First-principles data

- L10 TiGa [P4/mmm], crystal structure from r2SCAN: r2SCAN with spin–orbit coupling + Boltzmann transport with a constant mean free path (remark: the same calculation in r2SCAN missed its lab check) apparent carrier concentration from the magnitude of the mean Hall coefficient at 295 K 18.6 ×10²² cm⁻³, Hall mobility μH at 295 K per nanometer of mean free path 0.340 cm²/(V s)
- Al2Ca [Fd-3m], off-center Cl on the Al site: RPBE (remark: not checked against measurements) formation energy above that of the most favorable Cl site, at the Al-rich extreme where the formation energy of a native defect falls to zero 0.68 eV, formation energy above that of the most favorable Cl site, at the Ca-rich extreme where the formation energy of a native defect falls to zero 0.00 eV, formation energy relative to the most stable Cl site, at the midpoint of the chemical potential range 0.00 eV
- elementary step Sc(CH3C(CH2)CH3)Br2* → ScBr2* + CH3C(CH2)CH3* over Al–Sc-terminated Al3Sc(111): optB88-vdW//rev-vdW-DF2 (remark: this method puts whole depositions too far uphill) reaction energy with each species adsorbed separately 0.44 eV
- gaseous Ir(PF3)⁺, triplet, cation of: (trifluorophosphine)iridium: r2SCAN-D4//ωB97X-D3(BJ) (remark: the singlet is spin-contaminated, so the true gap is probably about twice this) E(singlet) − E(triplet) 0.23 eV
- otherwise H-terminated Si(001)-2×1, band of the rock of SiH3 bonded to Si (2 modes per cell) at the reacting site after the step Si2H6(g) → Si2H5* + H* (at the two atoms of one dimer (bare Si and bare Ge)), in-plane cell area of 2.4 nm²: rev-vdW-DF2 (remark: not checked against measurements; the product may have lower forms) IR band intensity per simulation cell (electric field along the surface normal) 8.9 km/mol
- one Nb atom on free-standing monolayer graphene with a pore from four removed atoms (one C and its three nearest neighbours) edged by 6 atoms each bearing one H, adatom binding site, substrate supercell of 74 atoms: r2SCAN+rVV10 WF, atom side 3.92 eV
- the gas-phase dissociative electron attachment e⁻ + COF2 → FCO + F⁻: r2SCAN-D4//ωB97X-D3(BJ) (remark: not checked against measurements) thermochemical threshold at 0 K 1.86 eV
- SiI2* dissociation to SiI* + I* on the NiSi(111) surface exposing both Ni and Si: harmonic transition-state theory on optB88-vdW//rev-vdW-DF2 (remark: the same calculation in rev-vdW-DF2 missed its lab check on barriers; the saddle has no imaginary mode on a rigid slab; the surface itself rearranges; the barrier may be too low, as DFT didn't follow the whole path) log10 of the backward rate constant in site⁻¹ s⁻¹ at 300 °C and unit coverages 4.6, log10 of the reactive sticking probability at 300 °C 0.0
- zinc-blende GeSi, Ta substitutional on Si, chemically ordered cell, 1E20 defects/cc, each of charge +1, Ta relaxes to a quasi-interstitial position next to its vacated site, carrier scattering of phonons omitted: HSE06 (partly with r2SCAN force constants) + T-matrix and Boltzmann transport (remark: the same calculation in r2SCAN missed its lab check on dopants that give free carriers; from a small supercell, whose images affect the defect strongly; the real, disordered material conducts heat much less well) relative lowering of the 300 K lattice thermal conductivity 78 %, increase in thermal resistivity at 300 K 26 m K/kW
- c-diindium trioxide, Na at an interstitial site: r2SCAN meta-GGA net atomic charge of Na from Bader analysis, defect charge state +1 0.83 e
- gaseous SiHMe(OEt)2, name: diethoxy(methyl)silane (DEMS): binary-encounter-Bethe (BEB) theory on Hartree-Fock orbitals with an ωB97M-V threshold (remark: not checked against measurements) electron-impact ionization rate constant (Maxwellian EEDF, Te = 2 eV) 2.2e-16 m³/s, electron-impact ionization rate constant (Maxwellian EEDF, Te = 3 eV) 2.3e-15 m³/s, electron-impact ionization rate constant (Maxwellian EEDF, Te = 5 eV) 1.9e-14 m³/s, electron-impact ionization rate constant (Maxwellian EEDF, Te = 10 eV) 1.1e-13 m³/s
- F⁻-induced Si–N bond scission in Si(NH2)3-N(SiH3)2 (a cluster representing silicon nitride) in water, explicit solvation by 3 further H2O, 1 mol dm⁻³ etchant, by an associative mechanism: r2SCAN-D4/SMD//B3LYP-D4 (remark: this method missed its lab check; ωB97M-V's Si-N barriers are far below those from measured etch rates) activation free energy at 25 °C (largest rise from the reactants or any earlier minimum) 73.4 kJ mol⁻¹, common logarithm of the transition-state theory (TST) rate per bond per second in 1 molar etchant at 25 °C -0.1
- an adlayer of SiCl on Ir(111), 1.03 nm² cell: rev-vdW-DF2 average formation energy per adsorbate at a coverage of 7.8 nm⁻², relative to gas-phase SiH4, HCl and H2 -2.84 eV, average formation energy per adsorbate at a coverage of 8.7 nm⁻², relative to gas-phase SiH4, HCl and H2 -2.64 eV, average formation energy per adsorbate at a coverage of 9.7 nm⁻², relative to gas-phase SiH4, HCl and H2 -2.40 eV
- hydroxylated (111)-oriented MgO slab with 13.1 bridged OH groups per nm², Hf atom (in Cl3Hf; bonded to 3 Cl, and to 3 O of the surface) of the adsorbed product of the step O-H* + HfCl4 → O-HfCl3* + HCl, coverage 1.09 × 10¹⁴ cm⁻²: r2SCAN+rVV10 (remark: the product may have lower forms) smallest bond length d(Hf–Cl) 2.41 Å, maximum Hf–Cl bond length 2.52 Å, shortest Hf–O bond length to the surface 1.93 Å, longest Hf–O(surf) bond length 2.25 Å, height relative to the topmost heavy atom of the surface before adsorption 1.6 Å
- gaseous MgMe(OH), name: hydroxo(methyl)magnesium: ωB97M-V//ωB97X-D3(BJ) contribution of magnesium 3s atomic orbitals to the molecular orbital holding the excess electron in the relaxed anion 44 %, contribution of carbon 2p atomic orbitals to the molecular orbital holding the excess electron in the relaxed anion 6 %, contribution from outside the free atoms' occupied shells to the extra electron's orbital in the optimised anion 42 %, root-mean-square (RMS) radius of the orbital occupied by the extra electron in the geometry-optimized anion 3.2 Å
- LuNiGa [Pnma], after r2SCAN structural relaxation, unit cell with b < a < c: DFT (PBEsol) G/A (ballistic) across (001) 0.392 ×10¹⁵ S/m², G/A (ballistic) across (100) 0.549 ×10¹⁵ S/m², G/A (ballistic) across (010) 0.593 ×10¹⁵ S/m², G/A (ballistic) across (110) 0.606 ×10¹⁵ S/m², G/A (ballistic) across (101) 0.505 ×10¹⁵ S/m², G/A (ballistic) across (011) 0.551 ×10¹⁵ S/m²
- gas-phase dissociation WO2H(OiPr)⁻ → W(O)H(OiPr) + O⁻: ωB97M-V//ωB97X-D3(BJ) (remark: not checked against measurements) E_diss at 0 K 7.07 eV
- 4H-carborundum, O at an interstitial site paired with H at an interstitial site, 4H polytype, charge -1, Cs symmetry, local vibrational mode: the highest of 4, mainly a stretch of Si-H: HSE06 at r2SCAN's lattice (remark: the structure may be metastable in r2SCAN) harm. freq. 2139 cm^-1
- CHCCH adsorbed on the W (110) facet: rev-vdW-DF2 adsorbate net charge from Bader charge analysis -1.81 e, ΔΦ upon adsorption (1 adsorbate per 1.14 nm²) -0.33 eV, wavenumber of the stiffest harmonic adsorbate mode 2983 cm^-1
- Pd/Pd(111), single adatom at an A-type step: r2SCAN+rVV10 (remark: the slab's magnetism may be an artefact) energy change on moving from the terrace to the foot of the step -0.825 eV
- Hf0.5Zr0.5O2:Sr (Pca2₁, 6.25% cation-site substitution, 3.12% of O sites vacant for charge balance), ε_biax = 0%, (001) film, one Hf15Zr15Sr2O62 SQS, monodomain, axes: 1 long, 3 along P (P = 0 in fluorite): r2SCAN+rVV10 e33^clamped-ion 0.54 C/m2, ionic contribution to the piezoelectric coefficient e33 -2.01 C/m2, clamped-ion elastic modulus C33 413 GPa
- a-HfSiO4, reaction Hf-O + HCl → Hf-Cl + H-O of one molecule with one Hf-O bond, single representative site, r(Hf–O) = 2.11 Å, 6 O on the attacked Hf, 1 Si + 2 Hf on the leaving O, angles to the bond 92°/135°: PBE0-D3(BJ) on r2SCAN+rVV10 geometries (remark: a learned potential made the glass; the attacked bond doesn't fully break) theoretical zone-centre energy gap of the cell at the reaction's saddle point 6.47 eV, theoretical Eg (supercell, Γ, product state) 6.25 eV
- WSe2 (tungsten(IV) selenide) [P6_3/mmc], (0001) face, 2H polytype, 26.3 Å slab, relaxed in the 1×1 cell, cut between atomic planes 3.25 Å apart, with Se outermost on both sides: r2SCAN+rVV10 (remark: may be a surface state) ionization potential (IP) of the highest occupied state 5.09 eV
- non-crystalline In–Ga–Zn oxide with [In]:[Ga]:[Zn] = 4:1:1, O atom (bonded to 3 In and 1 Zn; 2.60 Å from the defect) at an O vacancy holding one H (charge -1; as H on metal; the missing O was bonded to 2 In, 1 Ga and 1 Zn; nearest metals Zn at 1.8 Å, In at 1.8 Å, Zn at 2.5 Å, In at 2.7 Å and In at 3.5 Å): LAK on r2SCAN geometries (remark: such values missed their lab check; a learned potential made the glass; it may ionize in a larger cell; metals trap two of the electrons, and in HSE06 such forms are almost never as stable as charge +1) C_Q (e²qQ/h) of ¹⁷O -3.04 MHz